CrGaO$_{6}$Pt (P4$_{2}$nm)
functional: r2SCAN meta-GGA
size of the Cr NMR quadrupolar coupling C$_{Q}$: 23.4 MHz
highest nuclear quadrupole resonance frequency of chromium: 12.3 MHz

Ba3Ca2Sb3 (P63/mcm)
functional: r²SCAN+rVV10
size of the Ca NMR quadrupolar coupling C$_{Q}$: 0.033 MHz
highest nuclear quadrupole resonance frequency of calcium: 0.007 MHz
EFG V$_{zz}$ (Sb): -13.0 ×10²¹ V/m²
quadrupole asymmetry parameter for antimony: 0.45
size of the Sb NMR quadrupolar coupling C$_{Q}$: 171 MHz
highest nuclear quadrupole resonance frequency of antimony: 49.4 MHz

BaCuGe$_{2}$Ni (I$\bar{4}$m2)
functional: r2SCAN meta-GGA
size of the Ni NMR quadrupolar coupling C$_{Q}$: 2.28 MHz
highest nuclear quadrupole resonance frequency of nickel: 1.14 MHz
EFG V$_{zz}$ (Cu): 1.35 ×10²¹ V/m²
quadrupole asymmetry parameter for copper: 0.00
size of the Cu NMR quadrupolar coupling C$_{Q}$: 7.17 MHz
highest nuclear quadrupole resonance frequency of copper: 3.59 MHz

CaPd$_{2}$Ti (P4/mmm)
functional: r2SCAN meta-GGA
size of the Ti NMR quadrupolar coupling C$_{Q}$: 10.9 MHz
highest nuclear quadrupole resonance frequency of titanium: 2.33 MHz
EFG V$_{zz}$ (Pd): -5.51 ×10²¹ V/m²
quadrupole asymmetry parameter for palladium: 0.00
size of the Pd NMR quadrupolar coupling C$_{Q}$: 88.0 MHz
highest nuclear quadrupole resonance frequency of palladium: 26.4 MHz

Br$_{4}$CsIn (Pnma)
functional: r²SCAN+rVV10
size of the In NMR quadrupolar coupling C$_{Q}$: 18.3 MHz
highest nuclear quadrupole resonance frequency of indium: 2.99 MHz

GaHf$_{2}$Zr (P4/mmm)
functional: r2SCAN meta-GGA
size of the Zr NMR quadrupolar coupling C$_{Q}$: 10.0 MHz
highest nuclear quadrupole resonance frequency of zirconium: 3.01 MHz
EFG V$_{zz}$ (Ga): 0.54 ×10²¹ V/m²
quadrupole asymmetry parameter for gallium: 0.00
size of the Ga NMR quadrupolar coupling C$_{Q}$: 2.23 MHz
highest nuclear quadrupole resonance frequency of gallium: 1.12 MHz

Ni$_{4}$Sc$_{2}$Si$_{4}$Ti (Immm)
functional: r2SCAN meta-GGA
size of the Ti NMR quadrupolar coupling C$_{Q}$: 3.54 MHz
highest nuclear quadrupole resonance frequency of titanium: 0.690 MHz
EFG V$_{zz}$ (Ni): -3.34 ×10²¹ V/m²
quadrupole asymmetry parameter for nickel: 0.34
size of the Ni NMR quadrupolar coupling C$_{Q}$: 13.1 MHz
highest nuclear quadrupole resonance frequency of nickel: 6.66 MHz

BCoRe (Pnma)
functional: r2SCAN meta-GGA
size of the Co NMR quadrupolar coupling C$_{Q}$: 30.1 MHz
highest nuclear quadrupole resonance frequency of cobalt: 6.22 MHz
EFG V$_{zz}$ (B): -0.30 ×10²¹ V/m²
quadrupole asymmetry parameter for boron: 0.22
size of the B NMR quadrupolar coupling C$_{Q}$: 0.298 MHz
highest nuclear quadrupole resonance frequency of boron: 0.150 MHz

BaMg$_{4}$Si$_{3}$ (P4/mmm)
functional: r2SCAN meta-GGA
size of the Mg NMR quadrupolar coupling C$_{Q}$: 1.21 MHz
highest nuclear quadrupole resonance frequency of magnesium: 0.348 MHz

MgAg3Ga (P21/c)
functional: r2SCAN meta-GGA
size of the Ga NMR quadrupolar coupling C$_{Q}$: 7.53 MHz
highest nuclear quadrupole resonance frequency of gallium: 4.27 MHz

CuAu8Ge2 (C2/m)
functional: r2SCAN meta-GGA
size of the Ge NMR quadrupolar coupling C$_{Q}$: 3.35 MHz
highest nuclear quadrupole resonance frequency of germanium: 0.555 MHz

AuBaGa$_{2}$Ge (I4mm)
functional: r2SCAN meta-GGA
size of the Ga NMR quadrupolar coupling C$_{Q}$: 21.2 MHz
highest nuclear quadrupole resonance frequency of gallium: 11.6 MHz
EFG V$_{zz}$ (Ge): -1.38 ×10²¹ V/m²
quadrupole asymmetry parameter for germanium: 0.00
size of the Ge NMR quadrupolar coupling C$_{Q}$: 6.56 MHz
highest nuclear quadrupole resonance frequency of germanium: 1.09 MHz

CuF$_{6}$Hf (I4/mmm)
functional: r²SCAN+U
size of the Hf NMR quadrupolar coupling C$_{Q}$: 1025 MHz
highest nuclear quadrupole resonance frequency of hafnium: 220 MHz

Ba2PdPt2 (C2/c)
functional: r2SCAN meta-GGA
size of the Pd NMR quadrupolar coupling C$_{Q}$: 139 MHz
highest nuclear quadrupole resonance frequency of palladium: 41.7 MHz

Sc3Pd2Zn (P4/mmm)
functional: r2SCAN meta-GGA
size of the Zn NMR quadrupolar coupling C$_{Q}$: 4.66 MHz
highest nuclear quadrupole resonance frequency of zinc: 1.40 MHz

FeGa$_{2}$Hf$_{3}$Zr$_{3}$ (P$\bar{6}$2m)
functional: r2SCAN meta-GGA
size of the Zr NMR quadrupolar coupling C$_{Q}$: 32.2 MHz
highest nuclear quadrupole resonance frequency of zirconium: 9.43 MHz
EFG V$_{zz}$ (Fe): 7.07 ×10²¹ V/m²
quadrupole asymmetry parameter for iron: 0.04
EFG V$_{zz}$ (Ga): 9.24 ×10²¹ V/m²
quadrupole asymmetry parameter for gallium: 0.01

Hf3TaN (Pmn21)
functional: r2SCAN meta-GGA
size of the N NMR quadrupolar coupling C$_{Q}$: 0.107 MHz
highest nuclear quadrupole resonance frequency of nitrogen: 0.096 MHz

NH4TiOF3 (Pma2)
functional: r²SCAN+rVV10
size of the Ti NMR quadrupolar coupling C$_{Q}$: 54.1 MHz
highest nuclear quadrupole resonance frequency of titanium: 10.5 MHz
EFG V$_{zz}$ (O): -1.17 ×10²¹ V/m²
quadrupole asymmetry parameter for oxygen: 0.03
size of the O NMR quadrupolar coupling C$_{Q}$: 0.727 MHz
highest nuclear quadrupole resonance frequency of oxygen: 0.218 MHz

As$_{2}$CuLa$_{2}$O$_{2}$Rh (P$\bar{4}$m2)
functional: r2SCAN meta-GGA
size of the As NMR quadrupolar coupling C$_{Q}$: 14.4 MHz
highest nuclear quadrupole resonance frequency of arsenic: 7.22 MHz

Y2RhGe2 (P4/mbm)
functional: r2SCAN meta-GGA
size of the Ge NMR quadrupolar coupling C$_{Q}$: 45.4 MHz
highest nuclear quadrupole resonance frequency of germanium: 7.08 MHz

PdSbU (P6$_{3}$/mmc)
functional: r2SCAN meta-GGA
size of the Sb NMR quadrupolar coupling C$_{Q}$: 123 MHz
highest nuclear quadrupole resonance frequency of antimony: 36.9 MHz

Cm4Zr3TiO14 (R-3m)
functional: r2SCAN meta-GGA
size of the Ti NMR quadrupolar coupling C$_{Q}$: 25.0 MHz
highest nuclear quadrupole resonance frequency of titanium: 5.36 MHz

C$_{13}$H$_{9}$ClN$_{4}$OS (P$\bar{1}$)
functional: r²SCAN+rVV10
size of the S NMR quadrupolar coupling C$_{Q}$: 40.1 MHz
highest nuclear quadrupole resonance frequency of sulfur: 21.9 MHz
EFG V$_{zz}$ (Cl): 33.6 ×10²¹ V/m²
quadrupole asymmetry parameter for chlorine: 0.15
size of the Cl NMR quadrupolar coupling C$_{Q}$: 66.4 MHz
highest nuclear quadrupole resonance frequency of chlorine: 33.3 MHz

InCrF4 (C2/m)
functional: r²SCAN+U+rVV10
size of the Cr NMR quadrupolar coupling C$_{Q}$: 15.1 MHz
highest nuclear quadrupole resonance frequency of chromium: 8.01 MHz

CaGe$_{6}$Mn$_{6}$ (P6/mmm)
functional: r2SCAN meta-GGA
size of the Mn NMR quadrupolar coupling C$_{Q}$: 37.9 MHz
highest nuclear quadrupole resonance frequency of manganese: 10.7 MHz

GaPtRuTi (I$\bar{4}$m2)
functional: r2SCAN meta-GGA
size of the Ru NMR quadrupolar coupling C$_{Q}$: 53.0 MHz
highest nuclear quadrupole resonance frequency of ruthenium: 15.9 MHz
EFG V$_{zz}$ (Ga): 0.45 ×10²¹ V/m²
quadrupole asymmetry parameter for gallium: 0.00
size of the Ga NMR quadrupolar coupling C$_{Q}$: 1.87 MHz
highest nuclear quadrupole resonance frequency of gallium: 0.936 MHz

GeKLuSe$_{3}$ (P2$_{1}$/m)
functional: r²SCAN+rVV10
size of the Lu NMR quadrupolar coupling C$_{Q}$: 82.3 MHz
highest nuclear quadrupole resonance frequency of lutetium: 16.9 MHz
EFG V$_{zz}$ (Ge): -7.58 ×10²¹ V/m²
quadrupole asymmetry parameter for germanium: 0.36
size of the Ge NMR quadrupolar coupling C$_{Q}$: 35.9 MHz
highest nuclear quadrupole resonance frequency of germanium: 5.92 MHz

Ba2Cu3O4Cl2 (I4/mmm)
functional: r²SCAN+U
size of the O NMR quadrupolar coupling C$_{Q}$: 5.20 MHz
highest nuclear quadrupole resonance frequency of oxygen: 1.47 MHz
EFG V$_{zz}$ (Cl): 0.94 ×10²¹ V/m²
quadrupole asymmetry parameter for chlorine: 0.00
size of the Cl NMR quadrupolar coupling C$_{Q}$: 1.86 MHz
highest nuclear quadrupole resonance frequency of chlorine: 0.931 MHz

AlGa$_{2}$YZn (I$\bar{4}$m2)
functional: r2SCAN meta-GGA
size of the Al NMR quadrupolar coupling C$_{Q}$: 4.86 MHz
highest nuclear quadrupole resonance frequency of aluminum: 1.46 MHz

Dy2InGe2 (P4/mbm)
functional: r2SCAN meta-GGA
size of the Ge NMR quadrupolar coupling C$_{Q}$: 54.2 MHz
highest nuclear quadrupole resonance frequency of germanium: 9.01 MHz

Pd$_{8}$Ti$_{2}$Zr (C2/m)
functional: r2SCAN meta-GGA
size of the Ti NMR quadrupolar coupling C$_{Q}$: 2.12 MHz
highest nuclear quadrupole resonance frequency of titanium: 0.441 MHz

CoLaRhSi$_{2}$ (I$\bar{4}$m2)
functional: r2SCAN meta-GGA
size of the Co NMR quadrupolar coupling C$_{Q}$: 14.1 MHz
highest nuclear quadrupole resonance frequency of cobalt: 3.02 MHz
EFG V$_{zz}$ (Rh): -1.75 ×10²¹ V/m²
quadrupole asymmetry parameter for rhodium: 0.07
EFG V$_{zz}$ (Si): 2.90 ×10²¹ V/m²
quadrupole asymmetry parameter for silicon: 0.39